Calculated properties

Y-substituted polar orthorhombic Hf0.5Zr0.5O2 with Y on 6.25% of cation sites and 1.56% of the O sites vacant to compensate it, (001) film with εxx = εyy = 0% in the film plane, one Hf15Zr15Y2O63 SQS supercell, all polar units switched together via the tetragonal phase / LDA (remark: not checked against measurements) / switching barrier Eb 40.6 meV per formula unit / total energy change on polarization reversal with the dopant configuration frozen 14.8 meV per formula unit / c-axis spontaneous polarization, half the polarization change on switching 51.1 μC/cm2
Sc-substituted polar orthorhombic Hf0.5Zr0.5O2 with Sc on 6.25% of cation sites and 1.56% of the O sites vacant to compensate it, (111) film under -3% biaxial strain, one quasirandom Hf15Zr15Sc2O63 supercell, lowest of the unconstrained polarization-reversal paths found, 32 f.u. reversed / r2SCAN+rVV10 (remark: not checked against measurements; the path passes a structure below both polar states; its saddle is one of uniform reversal) / switching barrier Eb 17.0 meV per formula unit